Compound  Symmetry  Functional  Remark  Energy of mixing from Sr2PbSnO6 and Ca2PbSnO6 in the C2/m structure [meV/atom]
SrCaPbSnO6  Cm, no. 8  LAK  doubtful: it includes the strain energy of another functional's geometry  4.797